DFT results

With PBEsol, we obtain for the band of the rock of SiH2 bonded to Ge and Si (mixed with the rock of SiH3 bonded to Si; one mode per cell) at the reacting site after the step Si2H6(g) → Si2H5* + H* (at two bonded surface atoms (bare Ge and bare Ge)) on otherwise H-terminated Ge(110) (A_cell = 1.4 nm²) (remark: not checked against measurements; the product may have lower forms; less sure, as it couples to atoms that were held) an infrared intensity (per cell, field normal to the surface) of 0.6 km/mol.
With transition-state theory on RPBE with r2SCAN+rVV10's prefactor, we obtain for a single Sb adatom at a close-packed step of Cu(100) (remark: the same calculation in r2SCAN+rVV10 missed its lab check on barriers) a rate per path of hopping along the step's foot (25 °C) of 6.6e+07 s⁻¹, a rate per path of hopping along the step's foot (100 °C) of 5.4e+08 s⁻¹, a rate per path of hopping along the step's foot (250 °C) of 5.8e+09 s⁻¹ and a rate per path of hopping along the step's foot (400 °C) of 2.2e+10 s⁻¹.
With harmonic transition-state theory on rev-vdW-DF2, we obtain for the conversion of surface-bound Al(CH3)2 and MoO2I2 into surface-bound Al(CH3)2I and MoO2I on Mo(111) (remark: this method missed its lab check on barriers; a pose with a barely broken bond is lower; the barrier may be far too high, as the path may not begin at the reactant's lowest pose; the path's real top is probably higher; only an estimate, as no saddle converged) a log10 of the backward rate constant in s⁻¹ (300 °C, per site at unit coverages) of 1.7.
Calculations on the band of the S-H stretch of hydrogen-bonded SH2 bonded to Zn (the lower in wavenumber of 2 such; one mode per cell) on zinc-blende ZnS(110), with one H2S for each top Zn, a third of them split into SH and H (1.2 nm² cell) with PBEsol yield a mean length of the stretching bonds of 1.424 Å.
Calculations on the formation of CHOH* and O* from HCOOH* on the Ru(10-15) slab with Cp preadsorbed at a surface density of 1.8 nm⁻² (lateral cell area: 1.69 nm²) with RPBE//rev-vdW-DF2 (remark: not checked against measurements) yield a reaction energy (each species adsorbed separately) of -0.76 eV.
With HSE06-D3(BJ)//r2SCAN+rVV10, we obtain for the etch step SF4(g) → 2 F (each on 1 In) + SF2 (on 1 As) (SF4 breaking its S-F bond) on clean InAs(110) slab (A = 1.57 nm² per surface cell) (remark: not checked against measurements; the saddle may be that of another motion) an activation barrier (from the start of the path) of 0.19 eV, a transition-state energy (relative to the separated reactants) of -0.41 eV and a reverse barrier of 0.77 eV.
With TASK, we obtain for one Si atom replacing C in the vicinity of the SiO2/4H-SiC(11-20) interface (interface 1, 3.8 Å deep in SiC (4H polytype), site with Si coordination number 4) (remark: one site in one model; shallow levels aren't counted) a stable charge with the Fermi level at the VBM of 4H-SiC of 1 e and a stable charge with the Fermi level at the CBM of 4H-SiC of 0.00 e.
With HSE06-D3(BJ)//r2SCAN+rVV10, we obtain for the etch step (*C)2(*CH)CH + HCl(g) → (*C)(*CH)CHCl + *CH (HCl breaking the C-C back bond) on diamond(100)-(2×1), with one H on each dimer atom (1.01 nm² cell) (remark: r2SCAN+rVV10 missed its lab check on barriers) an activation barrier (from the adsorbed state) of 4.09 eV, a transition-state energy (relative to the separated reactants) of 3.93 eV, a reverse barrier of 0.55 eV and an overall barrier (largest rise from any state to a later one) of 4.09 eV.
With r2SCAN+rVV10, we obtain for the reaction O-SiH2Me* + H2O → O-SiHMe(OH)* + H2 (co-reactant's ligand exchange; following O-H* + SiH3Me → O-SiH2Me* + H2; the grafted Si is bonded to one O of the surface) on a-SiO2 (4.1 OH/nm²) (lateral cell size 1.45 nm²) (remark: one patch of a glass that a learned potential made) a length of the new Si-O bond in the product of 1.65 Å and a length of the new H-O bond in the product of 0.98 Å.
With r2SCAN+rVV10, we obtain for the antipolar Pbca phase of Hf0.75Zr0.25O2 with La substituted on 12.5% of the cation sites and 3.12% of the O sites vacant for charge compensation (zero stress, one Hf21Zr7La4O62 special quasirandom structure (SQS)) (remark: not checked against measurements) an energy relative to the polar Pca21 phase of -6.1 meV per formula unit.
Calculations on a Tc atom occupying an Al lattice site (TcAl) in α-Al2O3 (space group R-3c, #167) (total spin moment of 2 μB in the +2 charge state and 3 μB in the +1 charge state) with DD-r2SCAN (remark: such values missed their lab check) yield a vertical emission energy if radiative (electron capture at charge +2) of 7.21 eV, a vertical photoionization energy (electron release from charge +1) of 9.66 eV, a vertical emission energy if radiative (hole capture at charge +1) of 0.49 eV and a vertical photoionization energy (hole release from charge +2) of 2.94 eV.
Calculations on the band of the bend of NH bonded to N and two Rh (the lower in wavenumber of 2 such; one mode per cell) at the reacting site after the step N2H4 → NHNH2* + H* (N2H4 dissociates at a bond to H) on clean (111) surface of rhodium (A_cell = 1.0 nm²) with rev-vdW-DF2 (remark: such values missed their lab check in r2SCAN+rVV10; the product may have lower forms) yield a harmonic wavenumber of 656 cm-1.